{"compound": "γ-InSe (R3m) with Zn on 3.12% of the In sites (5.3×10²⁰ cm⁻³)", "system": "bulk layered crystal, periodic array of neutral dopants, site beside 3 Se and 1 In (in its layer's lower half, along z), at the undoped r2SCAN+rVV10 lattice, site symmetry 3m", "method": "r2SCAN+rVV10", "remark": "not checked against measurements; another form is close in energy, and other methods may prefer it", "lattice strain along c if the cell were freed [%]": -1.203, "lattice strain perpendicular to c if the cell were freed [%]": 0.086, "linear lattice strain per dopant density [Å³]": -6.48, "theoretical change in the band gap from the dopants' lattice strain alone [eV]": -0.079}
{"compound": "P63mc 4H-SiC with 6.25% Pb occupancy of the C sublattice (3.0×10²¹ cm⁻³)", "system": "periodic array of neutral dopants, site beside 4 Si (hexagonal), at the undoped r2SCAN lattice, site symmetry 3m", "method": "DFT (r2SCAN)", "remark": "not checked against measurements; the structure may be peculiar to so small a cell; another form is close in energy, and other methods may prefer it", "lattice strain along c if the cell were freed [%]": 3.534, "lattice strain perpendicular to c if the cell were freed [%]": 1.878, "linear lattice strain per dopant density [Å³]": 8.04, "theoretical change in the band gap from the dopants' lattice strain alone [eV]": -0.080}